Q: What does r²SCAN give for K2VPN4 (I-4, no. 82)?
A: The E_form is -0.9 eV/atom.